| Formula | Space group | System | Method | Remark | Result |
|---|---|---|---|---|---|
| molybdenum(VI) oxide-II | P2_1/m, No. 11 | Pt atom occupying a Mo lattice site (Pt_Mo), x_Pt = 25% | DFT-LDA | doubtful: the moment doesn't fit the electron count, so bands are partly filled on this k-mesh | total spin magnetic moment of the cell 1.843 Bohr magnetons; largest on-site spin moment 1.042 Bohr magnetons |
| LaCuO3 | P21/c | (001) surface, 12.5 Å film | SevenNet-0 (machine-learned potential) | - | surface formation energy 0.69 J/m^2 |
| HfO8SiTi2 | Cmmm, No. 65 | - | r²SCAN | - | average volume per atom 10.2 Å^3/atom |
| BaPtTi | P4/nmm, No. 129 | Ag atom occupying a Pt lattice site (Ag_Pt), substituted fraction x = 1/8 | r²SCAN | - | density of states within about 0.4 eV of the Fermi energy 1.087 states/eV per atom |
| Ca3La2MgPt4 | C222, No. 21 | - | SevenNet-l3i5 (machine-learned potential) | - | maximum zone-centre phonon frequency ω_max of the modelled cell 255.5 cm⁻¹; formation energy referenced to the I4/mmm phases of Mg2LaPt2 and Ca2LaPt2 14.80 meV/atom |
| PSi3Te4Y8 | R-3m, No. 166 | neutral Si interstitial (Si_i), pure-element reservoirs, 32-atom supercell | DFT-LDA | doubtful: it includes the strain energy of another functional's geometry | E_f 1.58 eV |
| Ba2O9V5 | P4/mmm, No. 123 | neutral Ba-on-vanadium antisite (Ba_V) (6-fold site), 32-atom host supercell | GGA-PBEsol | - | density of states within about 0.4 eV of the Fermi energy 0.325 states/eV per atom |
| (0001)-oriented Mg2RuSn surface | P6_3/mmc, No. 194 | 8.6 Å thin film | r²SCAN | - | average nearest-neighbor distance 2.728 Å; z_max − z_min of the slab's atomic positions 7.021 Å; shortest interatomic distance 2.624 Å |